First-principles data

K4PdPtH4 (space group Cmmm) | GGA-PBEsol | mean electron mass: 0.32 m_e